When FeBi2O6 [P-3] (double counting: following, bands: pbesol, kelvin: 600) is calculated with PBEsol+DMFT at 600 K, the magnetic ions' share of the states at the poorer edge of that gap is 0.00 %.